Task: estimate the PBEsol, with independent particles result for LaAg4Ga2 [Cmmm] (gap: HSE06, wavelength: 193, period: 100, width: 30, height: 150).
Answer: 193 nm refractive index (RI) of the film 0.92 and k (film, λ = 193 nm) 1.76

Q: What does r²SCAN with the gap of G₀W₀@r²SCAN, with independent particles give for trigonal K4Hf5O12 [P-3m1, no. 164] (gap: G0W0, wavelength: 193, period: 100, width: 30, height: 150)?
A: The 193 nm refractive index (RI) of the film is 2.33 and the k (film, λ = 193 nm) is 0.05.

Task: estimate the r²SCAN with the gap of G₀W₀@r²SCAN, with independent particles result for La6Al11TaO28 [C2] (gap: G0W0, wavelength: 193, period: 100, width: 30, height: 150).
Answer: 193 nm refractive index (RI) of the film 1.99 and k (film, λ = 193 nm) 0.00

Q: What does r²SCAN+U with the gap of VASP's G₀W₀@r²SCAN, with independent particles give for trigonal Mn3Nb6O11 [P-3m1, no. 164] (gap: G0W0, wavelength: 193, period: 100, width: 30, height: 150)?
A: The 193 nm refractive index (RI) of the film is 2.03 and the k (film, λ = 193 nm) is 1.19.